compound & symmetry & theory & calculated VBM–CBM gap [eV] & expt. \\
\hline
Bi2SeTe2 & R3m, rhombohedral & DFT-HSE06 & 0.72 & Bi2SeTe2 (R-3m): band gap 0.3 eV \\